First-principles data

| Compound | Space group | System | Functional | Result |
|---|---|---|---|---|
| monoclinic AlNi4Mg12Ca2LiO20 | C2/m | - | r²SCAN+U+rVV10 | bulk modulus K 169 GPa |
| ScRu2B2 | Fddd | (110) surface | r2SCAN meta-GGA | surface energy γ 2.13 J m-2 |